Calculated properties

DD-PBE0 on HSE06 geometries gives interstitial F next to interstitial F in wurtzite GaN in P63mc (charge -1, spin 1/2, about Cs symmetry, nucleus: Ga with 4 N at 1.92 to 1.95 Å, 4.02 Å from the atom with the most spin, mean of 2 alike) an e²qQ/h for ⁶⁹Ga of -4.64 MHz and a net unpaired spin inside the atomic Voronoi polyhedron of 0.002 electrons.